First-principles data

Within DFT (PBEsol), NaLaVO4 (P4/nmm) (uniaxial [001] strain of -1.5%) (remark: not the ground state) is found to have a density of states within about 0.4 eV of the Fermi level of 0.464 states/eV per atom, a spin polarisation near the Fermi level of 66.22 %, a largest spin moment on one atom of 0.553 μB, an energy relative to the unstrained cell of 0.743 meV/atom and a uniaxial stress, positive in tension of -1.325 GPa.